Calculated properties

Sn₃GeSi₂N₈ (Pm, #6), under 4 GPa pressure / r²SCAN / a-axis lattice constant: 8.012 Å / unit cell dimension b: 3.148 Å / c-axis lattice parameter: 8.276 Å / D_calc: 5.409 g cm⁻³ / mean nearest-neighbour distance: 1.831 Å / shortest Si–neighbor distance in the first coordination shell: 1.711 Å
Ge₃Si₅ (Amm2, #38) / WC / volume: 21.1 Å³/atom
InBP₂ (R3m, #160) / GGA-PBEsol / volume: 17.9 Å³/atom
ZrSSe (P3m1, #156) / r2SCAN+rVV10 / mh* (harmonic average over directions): 0.379 m0